DFT results

Al4LaSc (C2/m), neutral Sc-on-La antisite (Sc_La), 36-atom cell by HSE03+SOC → average DOS within approximately ±0.4 eV of the Fermi level 0.491 states/eV per atom
Pd5Sc4Y (P4/mmm) by DFT (PBEsol) → average DOS within approximately ±0.4 eV of the Fermi level 0.685 states/eV per atom
purple plague (AuAl2) (Fm-3m), Sn substituting for Al, 1 in 16 by rMGGAC → average DOS within approximately ±0.4 eV of the Fermi level 0.267 states/eV per atom
Mo6V (R-3m), neutral vanadium vacancy (Vac_V), 28-atom cell by HSE06 hybrid DFT → average DOS within approximately ±0.4 eV of the Fermi level 0.501 states/eV per atom
HfP3Rh6Si (P-6), neutral P vacancy (V_P), 33-atom cell by HSE06 hybrid DFT → average DOS within approximately ±0.4 eV of the Fermi level 0.359 states/eV per atom
AlCeH2Ir (P6_3/mmc) by DFT (PBEsol) → average DOS within approximately ±0.4 eV of the Fermi level 1.454 states/eV per atom, spin polarization near the Fermi level 33.69 %, largest single-site spin moment (m_max) 0.398 Bohr magnetons
NbS8SnW2 (P3m1), substitutional Bi on the W site (Bi_W) (site 2 of 2), 1 in 6 by r2SCAN+rVV10 → average DOS within approximately ±0.4 eV of the Fermi level 0.318 states/eV per atom
CoSn2Y6 (P31m), substitutional Cd on the Sn site (Cd_Sn), 1 in 6 by r2SCAN meta-GGA → average DOS within approximately ±0.4 eV of the Fermi level 1.049 states/eV per atom
MnPdTe (R3m), substitutional vanadium on the Mn site, 1 in 8 by rMS-RPBEl → average DOS within approximately ±0.4 eV of the Fermi level 0.225 states/eV per atom, spin polarization near the Fermi level -39.10 %, net spin magnetisation per cell 1.988 Bohr magnetons, largest single-site spin moment (m_max) 4.279 Bohr magnetons
Ga3AlN3As (Cm) by WC → average DOS within approximately ±0.4 eV of the Fermi level 0.061 states/eV per atom
GeNb6Pt (Pm-3), neutral Pt vacancy (V_Pt), 32-atom cell by r2SCAN+SOC → average DOS within approximately ±0.4 eV of the Fermi level 1.090 states/eV per atom
Ca3N3Ni4Si4 (I4/mmm), substitutional Al on the Si site (Al_Si) (site 1 of 2), 12.5% Al by HSE03 → average DOS within approximately ±0.4 eV of the Fermi level 0.195 states/eV per atom